First-principles data

Calculations on Mg2CdZn2Se5 in Imm2 with r2SCAN+rVV10 yield a Cd 4d electron count per atom (filled states) of 10, a band center ε_4d − E_VBM of occupied Cd states of -7.82 eV, a Zn 3d electron count per atom (filled states) of 10, a band center ε_3d − E_VBM of occupied Zn states of -6.21 eV, a Se 4p electron count per atom (filled states) of 5.3 and a band center ε_4p − E_VBM of occupied Se states of -2.11 eV.

Calculations on TiVCrFe in P4mm with DFT-r2SCAN yield a Ti 3d electron count per atom (filled states) of 2.9, a normalized first moment of the occupied Ti 3d projected density of states about EF of -1.70 eV, a V 3d electron count per atom (filled states) of 3.9, a normalized first moment of the occupied V 3d projected density of states about EF of -1.94 eV, a Cr 3d electron count per atom (filled states) of 5.2 and a normalized first moment of the occupied Cr 3d projected density of states about EF of -1.62 eV.